Simulation summary

- In₂Ga₃As₅ (space group C2), (100) facet, 9.2 Å film: PET-OMat-S (machine-learned potential) surface energy 0.67 J/m²